Task: estimate the MACE-MPA-0 (machine-learned potential) result for Al2CoIr2MoTi2 (P-4m2).
Answer: GH 96.52 GPa, Young's modulus (Voigt–Reuss–Hill average) 252.5 GPa, elastic stiffness coefficient c11 345.3 GPa, elastic stiffness coefficient c12 139.8 GPa, elastic stiffness coefficient c13 170.8 GPa and elastic stiffness coefficient c33 321.5 GPa

Task: estimate the PET-OMat-S (machine-learned potential) result for BaTiP2 (R-3m) (on the lattice of BaHfP2).
Answer: GH 34.07 GPa, Young's modulus (Voigt–Reuss–Hill average) 83.75 GPa, elastic stiffness coefficient c11 89.44 GPa, elastic stiffness coefficient c12 27.28 GPa, elastic stiffness coefficient c13 30.99 GPa and elastic stiffness coefficient c33 109.0 GPa

Task: estimate the PET-OMat-S (machine-learned potential) result for Fe6NO (R-3).
Answer: GH 29.57 GPa, Young's modulus (Voigt–Reuss–Hill average) 78.35 GPa, elastic stiffness coefficient c11 127.8 GPa, elastic stiffness coefficient c12 77.20 GPa, elastic stiffness coefficient c13 39.34 GPa and elastic stiffness coefficient c33 113.2 GPa

Task: estimate the vdW-DF3-opt2 result for Ba2CaO6Se (Fm-3m).
Answer: GH 74.13 GPa, Young's modulus (Voigt–Reuss–Hill average) 184.2 GPa, elastic stiffness coefficient c11 224.0 GPa, elastic stiffness coefficient c12 66.64 GPa and elastic stiffness coefficient c44 71.25 GPa

Task: estimate the PET-MAD-S 1.6 (machine-learned potential) result for NaCaInF6 (P3).
Answer: GH 47.38 GPa, Young's modulus (Voigt–Reuss–Hill average) 121.8 GPa, elastic stiffness coefficient c11 160.2 GPa, elastic stiffness coefficient c12 57.99 GPa, elastic stiffness coefficient c13 69.84 GPa and elastic stiffness coefficient c33 137.5 GPa

Task: estimate the SevenNet-l3i5 (machine-learned potential) result for LuAl2GaN4 (Cmmm).
Answer: GH 86.11 GPa, Young's modulus (Voigt–Reuss–Hill average) 226.9 GPa, Voigt-Reuss-Hill Poisson ratio ν_VRH 0.318, longitudinal wave velocity of the polycrystalline aggregate 6.643 km/s, aggregate shear-wave velocity VS 3.433 km/s and Debye temperature derived from elastic moduli 529.8 K

Task: estimate the PET-MAD-S 1.6 (machine-learned potential) result for NbTlZn2 (P4/mmm).
Answer: GH 54.64 GPa, Young's modulus (Voigt–Reuss–Hill average) 140.7 GPa, elastic stiffness coefficient c11 159.7 GPa, elastic stiffness coefficient c12 96.68 GPa, elastic stiffness coefficient c13 84.03 GPa and elastic stiffness coefficient c33 149.1 GPa

Q: What does PBEsol give for MnNiSn (P63/mmc)?
A: The GH is 48.17 GPa, the Young's modulus (Voigt–Reuss–Hill average) is 128.6 GPa, the elastic stiffness coefficient c11 is 214.9 GPa, the elastic stiffness coefficient c12 is 140.1 GPa, the elastic stiffness coefficient c13 is 53.98 GPa and the elastic stiffness coefficient c33 is 246.3 GPa.